First-principles data

Within DFT-PBEsol, ZnAl$_{4}$As$_{4}$Te (R3m) (remark: doubtful) is found to have a mean electronic dielectric constant ε$_{∞}$ of 9.659 and an isotropically averaged refractive index n(λ → ∞) of 3.108.
Within DFT-HSE06, Ga$_{7}$P$_{2}$As$_{3}$Sb$_{2}$ (Cm) (at p = 2 GPa) is found to have a calculated band gap E$_{g}$ of 1.1 eV.